Computed values

low-density a-InGaZnO$_{4}$ model with ρ = 4.75 g·cm⁻³, O atom (bonded to 1 In and 3 Zn; 3.64 Å from the defect) at an O vacancy holding one H (charge -1; as H on metal; the missing O was bonded to 2 In, 1 Ga and 1 Zn; nearest metals Zn at 2.1 Å, Ga at 2.2 Å, In at 2.6 Å, Ga at 3.2 Å and In at 3.2 Å) / r2SCAN meta-GGA (remark: such values missed their lab check; a learned potential made the glass; it may ionize in a larger cell; metals trap two of the electrons, and in HSE06 such forms are almost never as stable as charge +1; includes a lasting rearrangement of the glass) / ¹⁷O NMR quadrupolar coupling parameter C_Q -1.45 MHz / η (EFG) 0.79